DFT results

Calculations on the (001) surface of PbVO3Cl [Pnma] (ending in O over PbO2) with r²SCAN+rVV10 yield a calculated electronic band gap of the surface of 2.17 eV.
Calculations on the (10$\bar{1}$) monoclinic K$_{4}$Mo$_{2}$O$_{6}$S$_{2}$·3H$_{2}$O surface [#15] (terminated by a half layer of O, with a half layer of H, a half layer of O, O, H, a half layer of H, MoO, H, a half layer of O and K beneath) with r²SCAN yield a calculated electronic band gap of the surface of 3.00 eV.
With r²SCAN+U, we obtain for the (20$\bar{1}$) face of monoclinic LiCeP$_{4}$O$_{12}$ (lithium cerium tetraphosphate) [#15] (O-terminated, with O and P beneath) a calculated electronic band gap of the surface of 1.73 eV.
With r²SCAN, we obtain for the (100) monoclinic MoO$_{6}$Ta$_{2}$ surface [#12] (Mo-terminated, with O beneath) a calculated electronic band gap of the surface of 0.34 eV.
With r²SCAN+rVV10, we obtain for the (011) monoclinic F$_{6}$SnZr surface [#13] (terminated by F (out of ZrF), with F, F, Zr (out of ZrF) and SnF beneath) a calculated electronic band gap of the surface of 4.14 eV.
With r²SCAN, we obtain for the (100) monoclinic HO$_{6}$SrTeV surface [#14] (O-terminated, with VO beneath) a calculated electronic band gap of the surface of 3.26 eV.
With r²SCAN, we obtain for the (010) orthorhombic Ag$_{2}$BaS$_{4}$Si surface [#23] (terminated by 2 S, with BaAg$_{2}$Si beneath) a calculated electronic band gap of the surface of 1.37 eV.
Calculations on the (100) monoclinic Ca$_{2}$MnO$_{8}$Ta$_{2}$ surface [#15] (terminated by a half layer of Mn, with O beneath) with r²SCAN+U yield a calculated electronic band gap of the surface of 3.44 eV.
With r²SCAN, we obtain for the (11$\bar{2}$0) rhombohedral NbO$_{12}$P$_{3}$Sn surface [#161] (terminated by 4 O, with P and 2 P beneath) a calculated electronic band gap of the surface of 0.89 eV.
Calculations on the (010) face of orthorhombic CaTaO$_{2}$N (calcium tantalum oxynitride) [#26] (terminated by 2 O, with O beneath) with r²SCAN yield a calculated electronic band gap of the surface of 2.01 eV.
With r²SCAN, we obtain for the (010) orthorhombic Ag$_{2}$GeS$_{2}$Se surface [#36] (Ag$_{2}$Se-terminated, with Ge beneath) a calculated electronic band gap of the surface of 0.80 eV.
With r²SCAN+rVV10, we obtain for the (101) surface of bismuthinite (Bi2S3) [Pnma] (ending in S over S) a calculated electronic band gap of the surface of 1.34 eV.
With r²SCAN, we obtain for the (102) face of monoclinic SrPO$_{3}$F (strontium monofluorophosphate) [#14] (terminated by F (out of SrPO$_{2}$F), with SrPO$_{2}$ (out of SrPO$_{2}$F) and O beneath) a calculated electronic band gap of the surface of 5.76 eV.
With r²SCAN+rVV10, we obtain for the (110) cubic Au$_{3}$Bi$_{4}$Nd$_{3}$ surface [#220] (terminated by a half layer of Bi, with NdAu beneath) (remark: 4f levels left out) a calculated electronic band gap of the surface of 0.00 eV.
With r²SCAN, we obtain for the (201) monoclinic Al$_{4}$O$_{15}$Sc$_{2}$Sr$_{6}$ surface [#5] (terminated by a half layer of SrO, with SrAlO beneath) a calculated electronic band gap of the surface of 3.06 eV.
With r²SCAN, we obtain for the (201) surface of YOF [Pnma] (ending in OF over O) a calculated electronic band gap of the surface of 5.12 eV.
Calculations on the (001) triclinic InAsO$_{4}$·H$_{2}$O surface [#2] (O-terminated, with O and InH beneath) with r²SCAN yield a calculated electronic band gap of the surface of 3.17 eV.
With r²SCAN, we obtain for the (110) monoclinic bismuth scandium oxide surface (terminated by a half layer of Sc, with O beneath) a calculated electronic band gap of the surface of 3.07 eV.
Calculations on the (10$\bar{2}$) α-calcium pentafluoroaluminate surface (F-terminated, with CaAlF$_{3}$ beneath) with r²SCAN yield a calculated electronic band gap of the surface of 7.60 eV.
Calculations on the (010) face of N-wollastonite (NO$_{2}$SiY) [#15] (terminated by 4 O, with Y, a half layer of Y and 2 Si beneath) with r²SCAN yield a calculated electronic band gap of the surface of 1.95 eV.
Calculations on the (01-12) surface of GaZr2(PO4)3 [R-3c] (ending in half a plane of GaO2 over PO2) with r²SCAN yield a calculated electronic band gap of the surface of 4.05 eV.
With r²SCAN+U, we obtain for the (10$\bar{1}$0) face of rhombohedral CoCO$_{3}$ (cobalt(II) carbonate) [#167] (O-terminated, with CoCO beneath) a calculated electronic band gap of the surface of 2.97 eV.
Calculations on the (101) surface of BaLaCuS3 [Pnma] (ending in S over S) with r²SCAN yield a calculated electronic band gap of the surface of 1.59 eV.
With r²SCAN+U, we obtain for the (110) face of tetragonal VO$_{2}$ (vanadium(IV) oxide) [#130] (terminated by 2 O, with VO beneath) a calculated electronic band gap of the surface of 0.70 eV.